Ni1 O4 Ta1 [I41md, #109], (110) face, slab thickness = 4.6 Å
functional: SOGGA
net moment: 0.17 μB/atom